Calculated properties

[GGA-PBEsol] WZ InAs (remark: doubtful): elastic constant C44 = 20.69 GPa, Poisson's ratio (Hill average) = 0.308, Vickers hardness (empirical estimate) = 3.695 GPa, longitudinal speed of sound in a polycrystal = 3.974 km/s, transverse speed of sound in a polycrystal = 2.094 km/s, elastic Debye temperature = 228.9 K; vs measured: InAs (F-43m): Poisson's ratio = 0.3, longitudinal speed of sound = 4.28 km/s, transverse speed of sound = 2.35 km/s; InAs (sphalerite, F-43m): Vickers hardness = 3.3 GPa; InAs (zincblende, F-43m): Debye temperature = 251 K (0 K, from elastic constants)
[PET-OMat-S (machine-learned potential)] CoPtFe (#107): elastic constant C44 = 82.51 GPa, Poisson's ratio (Hill average) = 0.398, longitudinal speed of sound in a polycrystal = 4.217 km/s, transverse speed of sound in a polycrystal = 1.733 km/s, elastic Debye temperature = 248.5 K
[GGA-PBE] ordered In0.75Al0.25Sb (#156) (remark: doubtful): elastic constant C44 = 16.87 GPa, Poisson's ratio (Hill average) = 0.287, Vickers hardness (empirical estimate) = 2.998 GPa, longitudinal speed of sound in a polycrystal = 3.618 km/s, transverse speed of sound in a polycrystal = 1.978 km/s, elastic Debye temperature = 200.5 K
[PET-MAD-S 1.6+D3(BJ) (machine-learned potential)] Rb4SrSe2F2 (#123): elastic constant C44 = 9.07 GPa
[PET-OMat-S (machine-learned potential)] ZnSiN2 (P3m1): elastic constant C44 = 72.78 GPa, Poisson's ratio (Hill average) = 0.267, longitudinal speed of sound in a polycrystal = 7.744 km/s, transverse speed of sound in a polycrystal = 4.367 km/s, elastic Debye temperature = 654.7 K
[GGA-PBE] CdHgZnTe3 (#156): elastic constant C44 = 13.18 GPa, Poisson's ratio (Hill average) = 0.323, longitudinal speed of sound in a polycrystal = 3.021 km/s, transverse speed of sound in a polycrystal = 1.546 km/s, elastic Debye temperature = 158.9 K
[SevenNet-0 (machine-learned potential)] Zn3GaAlO6 (#160): elastic constant C44 = 46.98 GPa, Poisson's ratio (Hill average) = 0.371, longitudinal speed of sound in a polycrystal = 6.445 km/s, transverse speed of sound in a polycrystal = 2.920 km/s, elastic Debye temperature = 437.5 K
[SevenNet-l3i5 (machine-learned potential)] YInN2 (#166): elastic constant C44 = 66.29 GPa, Poisson's ratio (Hill average) = 0.305, longitudinal speed of sound in a polycrystal = 6.221 km/s, transverse speed of sound in a polycrystal = 3.298 km/s, elastic Debye temperature = 457.4 K